cubic zinc-blende AlN with Zr substituted on 18.8% of the cation sites and 6.25% of the cation sites left vacant for charge compensation, fully relaxed, single Al$_{36}$Zr$_9$N$_{48}$ SQS | PBEsol (remark: not checked against measurements) | lattice parameter a: 4.477 angstrom
amorphous Ga-Zn mixed oxide with a molar Ga-to-Zn ratio of 1:5, Zn atom (bonded to 4 O at 1.93 to 2.06 Å) (the lower in coupling of 2 such), melt-quench model no. 1, without defects | HSE06 on r2SCAN geometries (remark: such values missed their lab check; a learned potential made the glass) | zinc-67 quadrupolar coupling C_Q: -15.6 MHz
OsBr + Br⁻ channel of DEA to gaseous OsBr$_2$ | r2SCAN-D4//ωB97X-D3(BJ) (remark: not checked against measurements; includes a large, rough spin-orbit shift) | thermochemical threshold at 0 K: 0.10 eV
Si(100)-(2×1):H surface (one H per dimer atom) after substitution of F for H at 3.4 sites/nm², recoil ejection of SiF from the surface, SiF with 3 Si-Si bonds to the surface given 8.689 eV of translational energy straight out along the normal, its Si starting 1.51 Å under the highest atom, single run in a 1.18 nm² cell at 0 K | r2SCAN molecular dynamics | atomic-sphere magnetic moment of the SiF group at t = 8.8 fs: 0.00 μB | atomic-sphere magnetic moment of the SiF group at t = 19.3 fs: 0.00 μB | atomic-sphere magnetic moment of the SiF group at t = 29.8 fs: 0.16 μB | atomic-sphere magnetic moment of the SiF group at t = 44.8 fs: 0.00 μB | atomic-sphere magnetic moment of the SiF group at t = 61.3 fs: 0.00 μB | atomic-sphere magnetic moment of the SiF group at t = 79.3 fs: 0.00 μB